Computed values

dissociation of adsorbed cyclo[CH(O)CHCHCHCH] into cyclo[CCHCH(O)CHCH]* and H* on Rh(100) was studied in r2SCAN+rVV10//rev-vdW-DF2 (remark: the same calculation in rev-vdW-DF2 missed its lab check), where its forward activation barrier from the adsorbed reactant equals 0.90 eV.
the dissociation step *CCHCHCHCCHCHC → *CHCHCCHCHC + *CHC on the (111) facet of Pt was studied in r2SCAN+rVV10//rev-vdW-DF2 (remark: the same calculation in rev-vdW-DF2 missed its lab check), where its forward activation barrier from the adsorbed reactant equals 1.41 eV.
H transfer from adsorbed CH₃CH(CH₃)NH₂ to the Ni/Si-terminated NiSi(010) surface (unit cell with b < a < c) to give CH₃CH(CH₃)NH* and H* was studied in optB88-vdW//rev-vdW-DF2 (remark: the same calculation in rev-vdW-DF2 missed its lab check), where its forward activation barrier from the adsorbed reactant equals 0.67 eV and its saddle-point energy with respect to the gaseous reactant equals -0.89 eV.
Within rev-vdW-DF2, CH₃CH₂CH_ads → CH₃CH₂C_ads + H_ads on aluminum-terminated Ni₂Al₃(10-11) (remark: this method missed its lab check) is found to have a forward activation barrier from the adsorbed reactant of 1.33 eV.